DFT results

formula  symmetry  system  functional  result
Rb2SrCaAs2  P-4m2  -  PET-OMat-S (machine-learned potential)  ΔH<sub>f</sub> -0.80 eV per atom
La<sub>2</sub>Co<sub>2</sub>Si<sub>3</sub>Ge<sub>3</sub>  Pmn2<sub>1</sub>, #31  2/2 superlattice  DFT-r2SCAN  nearest-neighbor distance averaged over Ge atoms 2.333 angstrom
Mo-W-Cr-Ni compound MoWCr<sub>2</sub>Ni<sub>2</sub>  Pmma, #51  2/2 superlattice  DFT-r2SCAN  volume 12.4 A^3/atom
Ti-Pt compound Ti<sub>2</sub>Pt<sub>3</sub>  Cmcm, #63  -  MACE-MPA-0 (machine-learned potential)  ΔH<sub>f</sub> -0.92 eV per atom
CaSb<sub>2</sub>O<sub>4</sub>  C2/m, #12  -  DFT-HSE06  onset of the high-absorption region (α ≥ 10/μm) 4.341 eV; reflectance R at λ = 589 nm 14.96 %; n(589 nm) 2.261; k (589 nm) 0.000; n(193 nm) 2.338; k (193 nm) 1.202
Zn3Cd3SeSTe4  Pm  superlattice, 1/1 stacking  DFT-r2SCAN  average electron effective mass 0.12 m_e
Ti-Ni-Pt-Ga compound TiNiPt<sub>2</sub>Ga<sub>2</sub>  Amm2, #38  -  DFT-r2SCAN  ΔH<sub>f</sub> -0.60 eV per atom
Ti-Cr-W-Ga compound Ti<sub>4</sub>CrWGa<sub>4</sub>  P4/m, #83  -  PBEsol+DMFT  largest persistent d-electron local moment in the paramagnet 3.511 μB; highest instantaneous on-site magnetic moment of the d electrons 3.760 μB